First-principles data

ZrW2O8 (P213), Sb on Zr's site
functional: the study of a defect (r²SCAN, against HSE06's band edges)
defect formation energy for a midgap Fermi level, minimized over the allowed atomic chemical potentials: 0.17 eV

Sc$_{3}$BC$_{3}$ (P4/mmm)
functional: r2SCAN
net magnetic moment μ: 0.00 μB/atom

silicon diselenide (P2$_{1}$/c), Bi dopant on a Se site
functional: the study of a defect (r²SCAN+rVV10, along one configuration coordinate)
FWHM of the defect emission band at 300 K: 0.27 eV
defect Huang-Rhys factor S: 4.9

Mo5GeB2 (I4/mcm)
functional: r2SCAN
G: 135 GPa
elastic modulus: 347 GPa

Ni$_{3}$Ir$_{2}$ (R-3m), (0001) facet, treated as non-magnetic
functional: r2SCAN
E$_{surf}$: 2.31 J/m²

Nb$_{2}$Si (Pnma)
functional: r2SCAN
volumetric mass density: 7.18 g/cm3
E$_{compound}$ − E$_{competing}$ phases: 10 meV atom⁻¹
E$_{coh}$ per atom: 6.49 eV per atom
density of states at the Fermi energy: 0.35 per eV per atom

Ti6C2N (C2/m), (001) surface, sites: 2
functional: RPA, on RPBE's structures
RPA adsorption energy of CO: -2.30 eV

TbCuGa$_{2}$ (Cmcm)
functional: r2SCAN
volumetric mass density: 8.55 g/cm3
E$_{compound}$ − E$_{competing}$ phases: 37 meV atom⁻¹
density of states at the Fermi energy: 0.40 per eV per atom